{"formula": "γ-NaAsSe2", "xc": "r2SCAN+rVV10", "shear modulus [GPa]": 9.8, "Young's modulus [GPa]": 25.6, "Poisson ratio": 0.30, "density [g/cm³]": 4.16, "hydrostatic bulk modulus [GPa]": 21.1, "universal anisotropy index": 2.5}
{"formula": "HgC4N2H4Br2", "sg": "C2/m, monoclinic", "xc": "DFT-HSE06", "calculated least direct gap [eV]": 3.43, "calculated band gap with spin-orbit coupling [eV]": 3.02, "calculated least direct gap with spin-orbit coupling [eV]": 3.38}
{"formula": "Hf2MoCo", "sg": "P4/mmm, tetragonal", "xc": "DFT-r2SCAN", "quadrupole coupling size (Mo) [MHz]": 3.07, "highest NQR line (Mo) [MHz]": 0.922, "field gradient Vzz (Co) [×10²¹ V/m²]": 5.18, "field gradient's asymmetry (Co)": 0.00, "quadrupole coupling size (Co) [MHz]": 52.6, "highest NQR line (Co) [MHz]": 11.3}
{"formula": "TiNbSnN", "sg": "P-6m2, hexagonal", "xc": "DFT-r2SCAN", "resistivity times mean free path along worst axis [×10⁻¹⁶ Ω m²]": 26.7}